Crystal & Space group & Theory & Remark & Result \\
\hline
TiSnS$_4$ (titanium tin sulfide) & I$\bar{4}$ & PBEsol & doubtful: two programs disagree under PBEsol & lattice thermal conductivity across the c axis at 300 K 0.830 W/(m K) \\
Cd$_2$HgSTe$_2$ & P3m1 & r2SCAN & doubtful & lattice thermal conductivity across the c axis at 300 K 1.384 W/(m K); mean lattice thermal conductivity at 300 K with a single isotope of each element 1.298 W/(m K) \\